Simulation summary

Compound	Space group	System	Method	Result	experiment
FeSbO4	Pbcn	-	r2SCAN+U	energy of formation -1.62 eV per atom	-
GdYAl2O6	Pmn2_1	-	HSE06	calculated band gap 6.99 eV	-
BeIn2GeN4	I-4	-	r2SCAN+rVV10	bulk modulus 172 GPa	-
2H-CuAlO2	P6_3/mmc	-	r2SCAN	Debye mean of the sound speeds 4.49 km/s; highest sound speed in any direction 10.79 km/s; lowest sound speed in any direction 2.86 km/s; acoustic impedance of a polycrystal 39.7 MRayl; least lattice thermal conductivity at 300 K by Cahill's model 1.45 W/(m K)	-
YSc2N3	P-3m1	-	HSE06 with spin-orbit coupling where it matters, averaged at 300 K, over all directions	mean hole mass in HSE06 0.49 mₑ	-
NF3	I-43m	-	r2SCAN+rVV10	density 2.14 g/cm³; energy above competing phases 8 meV/atom; cohesive energy 2.39 eV/atom	-
spinel ZnGa2O4	Fd-3m	-	Boltzmann equation in the hybrid HSE06	share of the lattice thermal conductivity that is tunnelling between modes at 300 K by the Boltzmann equation in HSE06 3.15 %; ratio of the best direction's lattice thermal conductivity to the worst's at 300 K by the Boltzmann equation in HSE06 1.00; lattice thermal conductivity in its worst direction at 300 K by the Boltzmann equation in HSE06 23.32 W/(m K); mean width of the phonons, as a share of their frequency, in HSE06 at 300 K 1.6 %; mean lattice thermal conductivity in HSE06 at 300 K 23.32 W/(m K)	thermal conductivity 22.13 W/(m K) (spinel, single crystal, 298 K)
Ni2Si	Pnma	(100) surface, no spin	r2SCAN	work function 4.83 eV	Ni2Si (Pnma): work function 4.94 eV